Bi3InTa4O16 (space group P2) by r2SCAN+rVV10 -> mass per unit volume 8.98 g/cm3, E$_{hull}$ (compound itself excluded from the hull) 54 meV/atom, cohesive energy (E$_{coh}$) 6.15 eV atom⁻¹
CuBi$_2$As (space group No. 123) by r2SCAN -> mass per unit volume 9.43 g/cm3, E$_{hull}$ (compound itself excluded from the hull) 240 meV/atom, cohesive energy (E$_{coh}$) 2.61 eV atom⁻¹, D(E$_F$) 0.34 per eV per atom
spinel MnV$_2$O$_4$ by r2SCAN -> mass per unit volume 4.82 g/cm3, E$_{hull}$ (compound itself excluded from the hull) -38 meV/atom, cohesive energy (E$_{coh}$) 5.89 eV atom⁻¹ [measured: density 4.76 g/cm³ (cubic spinel, pycnometry)]
Ta$_2$Nb$_2$Pd (space group No. 139) by r2SCAN -> mass per unit volume 12.44 g/cm3, E$_{hull}$ (compound itself excluded from the hull) 95 meV/atom, cohesive energy (E$_{coh}$) 6.62 eV atom⁻¹, D(E$_F$) 1.07 per eV per atom